Simulation summary

| crystal | symmetry | system | theory | remark | result |
|---|---|---|---|---|---|
| cubic NaSr3Ta4O12 | Im-3 | - | r2SCAN, from the optical spectrum | - | free-carrier plasma frequency ωp 4.45 eV |
| orthorhombic K2SnCl2F2 | Pnma | - | DD-r2SCANH with spin-orbit coupling | - | offset of the lowest direct gap above the band gap computed with DD-r²SCANH 0.07 eV |
| rhombohedral LiTlGaSbO6 | R3 | - | r2SCAN+rVV10 | - | ΔHf -1.6 eV atom⁻¹ |
| tetragonal ScSbO4 | I41md | - | r²SCAN | - | ΔHf -2.5 eV atom⁻¹ |
| tetragonal Nb2Ni | I4/mcm | - | r²SCAN | - | magnetization M 0.0 Bohr magnetons per atom |
| orthorhombic NO2F | Cmcm | - | a learned potential, harmonic, on a structure that the potential relaxed and DFT didn't | - | MLIP-predicted lowest ω_opt(Γ) (< 0 if imaginary) 4 cm^-1; maximum phonon frequency at Γ from a machine-learned interatomic potential (no NAC) 1855 cm^-1; lowest cell-doubling zone-boundary phonon frequency (MLIP, imaginary modes shown as negative) 11 cm^-1; frequency of the most unstable phonon mode with a machine-learned interatomic potential (negative, or 0 if all modes are stable) 0 cm^-1; maximum phonon frequency (machine-learning potential) 1938 cm^-1; mean phonon frequency ⟨ω⟩ (MLIP) 522 cm^-1 |
| CuMg5O6 | C2/m | - | Boltzmann equation in the hybrid HSE06 | without scattering by spins | lattice thermal conductivity anisotropy ratio κ_max/κ_min at 300 K (BTE, HSE06) 1.21; lattice contribution to the thermal conductivity at 300 K, minimized over direction (Boltzmann equation, HSE06 hybrid functional) 12.13 W/m·K; κl,avg (HSE06, T = 300 K) 13.8 W/m·K |
| Ge3SiO8 | P-4 | bands: hse06, direction: fastest, kelvin: 300, field: 300, length: 50 | ensemble Monte Carlo (on r2SCAN's valleys corrected by HSE06) | - | electron vd,max 1.76 10⁷ cm/s; field required for 90% of maximum electron velocity 670 kV/cm; electron drift velocity under an applied field of 300 kV/cm 1.15 10⁷ cm/s; average carrier energy for electrons under a 300 kV/cm applied field 0.077 eV; average electron velocity over the first 50 nm at 300 kV/cm 1.13 10⁷ cm/s; μe along the field (Monte Carlo) 88 cm² V⁻¹ s⁻¹ |